{"compound": "gallium zinc oxide (amorphous, 1 Ga per 2 Zn)", "system": "O atom (bonded to 1 Ga and 3 Zn; 3.19 Å from the defect) at an O vacancy (charge 0; the missing O was bonded to 4 Zn; nearest metals Zn at 1.7 Å, Zn at 1.8 Å, Zn at 2.0 Å, Zn at 3.1 Å and Zn at 3.3 Å)", "method": "r2SCAN meta-GGA", "remark": "such values missed their lab check; a learned potential made the glass", "C_Q(¹⁷O) [MHz]": -2.92, "electric field gradient asymmetry parameter": 0.40}